DFT results

* amorphous multicomponent oxide with In, Ga and Zn cations in a mole ratio of 4:2:3, In atom (bonded to 4 O; to 5 O without the defect; 2.57 Å from the defect) at an O vacancy holding two H (charge +2; as one H on metal and a hydroxyl; the missing O was bonded to 4 In; nearest metals In at 2.1 Å, In at 2.3 Å, In at 2.6 Å, In at 2.6 Å and In at 3.3 Å): r²SCAN (remark: such values missed their lab check, which had only other elements; a learned potential made the glass) quadrupole coupling C_Q of ¹¹⁵In 174 MHz, field-gradient asymmetry η 0.51
* amorphous multicomponent oxide with In, Ga and Zn cations in a mole ratio of 3:1:2, In atom (bonded to 6 O; 3.47 Å from the defect) at interstitial H (charge -1; as H on metal; nearest metals Zn at 1.8 Å, In at 1.8 Å, Ga at 2.3 Å, Zn at 2.6 Å and In at 3.5 Å): r²SCAN (remark: such values missed their lab check, which had only other elements; a learned potential made the glass; usually not the lowest form at this charge) quadrupole coupling C_Q of ¹¹⁵In 220 MHz, field-gradient asymmetry η 0.29
* amorphous In-Ga-Zn oxide (In:Ga:Zn = 4:1:1), In atom (bonded to 5 O and 1 H; to 6 O without the defect; 1.84 Å from the defect) at an O vacancy holding one H (charge -1; as H on metal; the missing O was bonded to 1 In and 2 Ga; nearest metals Zn at 1.7 Å, In at 1.8 Å, In at 2.3 Å, In at 2.4 Å and Ga at 3.5 Å): HSE06 on r²SCAN geometries (remark: such values missed their lab check, which had only other elements; a learned potential made the glass; metals trap two of the electrons, and in HSE06 such forms are almost never as stable as charge +1) quadrupole coupling C_Q of ¹¹⁵In -59 MHz
* amorphous multicomponent oxide with In, Ga and Zn cations in a mole ratio of 1:3:6, In atom (bonded to 4 O; to 5 O without the defect; 2.82 Å from the defect) at an O vacancy (charge 0; the missing O was bonded to 1 In, 1 Ga and 2 Zn; nearest metals Ga at 1.7 Å, Zn at 1.7 Å, Zn at 1.9 Å, In at 2.8 Å and Ga at 3.5 Å): r²SCAN (remark: such values missed their lab check, which had only other elements; a learned potential made the glass) quadrupole coupling C_Q of ¹¹⁵In 289 MHz, field-gradient asymmetry η 0.15
* amorphous InGaZnO4, In atom (bonded to 6 O; 3.58 Å from the defect) at an O vacancy holding one H (charge +1; as H on metal; the missing O was bonded to 1 In, 2 Ga and 1 Zn; nearest metals Zn at 2.0 Å, Ga at 2.2 Å, In at 2.3 Å, Zn at 3.3 Å and Ga at 3.4 Å): HSE06 on r²SCAN geometries (remark: such values missed their lab check, which had only other elements; a learned potential made the glass; includes a lasting rearrangement of the glass) quadrupole coupling C_Q of ¹¹⁵In -239 MHz
* amorphous multicomponent oxide with In, Ga and Zn cations in a mole ratio of 2:2:1, In atom (neighbours O at 2.12, 2.16, 2.21, 2.41, 2.50 and 2.55 Å; H at 1.92 Å; nearest metal Ga at 2.97 Å; 1.92 Å from the defect) at interstitial H (charge -1; as H on metal; nearest metals In at 1.9 Å, In at 2.0 Å, Ga at 2.8 Å, Ga at 3.0 Å and In at 3.3 Å): HSE06 on r²SCAN geometries (remark: such values missed their lab check, which had only other elements; a learned potential made the glass; usually not the lowest form at this charge) quadrupole coupling C_Q of ¹¹⁵In 321 MHz, field-gradient asymmetry η 0.11
* a-InZnO (In:Zn = 1:3), In atom (bonded to 5 O; 2.58 Å from the defect) at interstitial H (charge +1; as a hydroxyl; nearest metals Zn at 2.5 Å, In at 2.6 Å, Zn at 2.6 Å, Zn at 2.6 Å and Zn at 2.6 Å): r²SCAN (remark: such values missed their lab check, which had only other elements; a learned potential made the glass) quadrupole coupling C_Q of ¹¹⁵In 276 MHz, field-gradient asymmetry η 0.79
* amorphous multicomponent oxide with In, Ga and Zn cations in a mole ratio of 10:1:1, In atom (bonded to 6 O; 2.75 Å from the defect) at interstitial H (charge +1; as a hydroxyl; nearest metals In at 2.5 Å, In at 2.7 Å, Ga at 2.7 Å, In at 2.8 Å and In at 2.9 Å): HSE06 on r²SCAN geometries (remark: such values missed their lab check, which had only other elements; a learned potential made the glass; includes a lasting rearrangement of the glass) quadrupole coupling C_Q of ¹¹⁵In 194 MHz